First-principles data

a collision-limit estimate on PBE0-D3(BJ) predicts that the gas-phase reaction SbH2(iBu) → SbH2 + iBu (remark: not checked against measurements) has a log10 of an upper bound on the high-pressure rate constant in s⁻¹ at 200 °C of -5.6, a log10 of an upper bound on the high-pressure rate constant in s⁻¹ at 300 °C of -1.4 and a log10 of an upper bound on the high-pressure rate constant in s⁻¹ at 400 °C of 1.6.